[DFT (PBEsol)] amorphous Al2O3 with 7.2 OH per nm², band of the O-H stretch of OH bonded to Al (the higher in wavenumber of 2 such; one mode per cell) at the reacting site before the step O-H* + HfCl4 → O-HfCl3* + HCl, 1.1 nm² cell (remark: not checked against measurements; one small patch, and a learned potential made the glass; other bonds also changed, which the equation doesn't show; rough, from few k-points): infrared intensity (per cell, summed over both in-plane directions) = 32 km/mol